Computed values

gaseous OsF, name: osmium monofluoride
functional: PBE0-D3(BJ)//ωB97X-D3(BJ)
E(sextet) − E(quartet): 0.05 eV

gaseous OsI3, name: osmium triiodide
functional: r2SCAN-D4//ωB97X-D3(BJ)
E(sextet) − E(quartet): 0.35 eV
doublet–quartet electronic energy gap (E$_{D}$ − E$_{Q}$): 0.56 eV

gaseous FeO(OH)2⁺, quartet, cation of: dihydroxooxoiron
functional: B2GP-PLYP-D3(BJ)//ωB97X-D3(BJ)
remark: a ground state's spin is unsure
E(sextet) − E(quartet): -0.30 eV

gaseous OsBr, name: osmium monobromide
functional: B2GP-PLYP-D3(BJ)//ωB97X-D3(BJ)
E(sextet) − E(quartet): 0.25 eV

gaseous W(NMe2), name: (dimethylamido)tungsten
functional: ωB97M-V//ωB97X-D3(BJ)
E(sextet) − E(quartet): 0.49 eV

gaseous WHF⁻, quartet, anion of: fluorohydridotungsten
functional: PBE0-D3(BJ)//ωB97X-D3(BJ)
remark: a ground state's spin is unsure
E(sextet) − E(quartet): -0.09 eV

gaseous RuFCl3⁻, quartet, anion of: trichlorofluororuthenium
functional: r2SCAN-D4//ωB97X-D3(BJ)
E(sextet) − E(quartet): 0.41 eV

gaseous FeI2(CO)⁺, quartet, rearranged, cation of: carbonyldiiodoiron
functional: B2GP-PLYP-D3(BJ)//ωB97X-D3(BJ)
E(sextet) − E(quartet): 0.11 eV

gaseous W(CO)(NH3)⁻, quartet, anion of: ammine(carbonyl)tungsten
functional: r2SCAN-D4//ωB97X-D3(BJ)
E(sextet) − E(quartet): 0.43 eV